At the GFN1-xTB (tight binding) level, ordered W0.25Mo0.75S1.5Se0.5 [P3m1] (+2% biaxial strain in the (0001) plane) (remark: doubtful: it relaxed to a cell whose proportions differ from the given one's by over 8%) shows an average volume per atom of 18.6 Å^3/atom.
At the revPBE level, ZrP2S6 [Fdd2] shows an average volume per atom of 29.1 Å^3/atom.